compound; case; functional; remark; result
bare Ru(0001); "reaction Ru(dmbd)(CO)3 → Ru(dmbd)(CO)2* + CO* (Ru(dmbd)(CO)3 = tricarbonyl(2,3-dimethylbutadiene)ruthenium) at a full inhibitor layer of ethanol (bound by EtOH → C2H5O* + ½ H2; 5.7 per nm²), 1.57 nm² cell"; rev-vdW-DF2//r²SCAN+rVV10; "not checked against measurements; the inhibitors move aside, over an unknown barrier"; reaction energy to the adsorbed products, relative to the separated reactants -0.61 eV
CH₃CHCH₂* → CH₃CCH₂* + H* on Mo(110); -; rev-vdW-DF2; not checked against measurements; reaction energy at infinite separation of the adsorbed species -0.52 eV